Computed values

DFT (r2SCAN) gives the [1-100]-tilt symmetric grain boundary on (22-41) in hcp-Os a minimum Os–Os separation of 2.47 Å.